Computed values

Crystal & Symmetry & Method & Result \\
\hline
YTaN2O & Pmc21 & DFT-PBEsol & shear sound speed (polycrystalline) 2.918 km s⁻¹; θ$_D$ from elastic constants 416.1 K \\
Cs2KCr3Te6 & C2/m & MACE-MPA-0 (machine-learned potential) & cell volume per atom 33 Å³/atom \\